Calculations on HfTaC2 (P4/mmm) with GGA-PBEsol yield a lattice parameter along the a axis of 3.196 angstrom, a unit-cell edge length c of 4.509 angstrom, a ρ_calc of 13.83 g/cm3 and a mean distance to the closest neighbouring atom of 2.255 angstrom. As measured, Ta0.5Hf0.5C (alloy, rock salt, Fm-3m) has a density of 13.6 g/cm³ (X-ray diffraction).

With PBEsol+DMFT, we obtain for FeIr3 (Fmmm) a max. long-lived d moment (PM state) of 1.243 μB, a maximum equal-time d-shell moment of 2.171 μB and an effective mass enhancement of 1.790.

With mBEEF, we obtain for ScIn2AlN4 (R3m, #160) a volume of 11.2 Å3/atom.

Calculations on InGa2PAs2 (Cm) with HSE12 yield a calculated band gap Eg of 1.48 eV.